First-principles data

Q: What does r2SCAN give for an O atom (bonded to 1 In, 1 Ga and 1 Zn at 1.83 to 2.21 Å) in amorphous InGaZnO4 of low density (5.24 g/cm³) (defect-free, quenched sample 8) (remark: such values missed their lab check; a learned potential made the glass)?
A: The C_Q(¹⁷O) is 4.98 MHz and the asymmetry parameter of the nuclear quadrupole interaction is 0.65.